Computed values

According to HSE, a thin film exposing the (100) face of BaNiO2 (about 14 Å thick, with Se for the outermost O) has a largest spin moment on one atom of 0.237 μB.
According to LDA, the D019 Co3Pt(0001) surface (8.2 Å film) has a largest spin moment on one atom of 1.758 μB.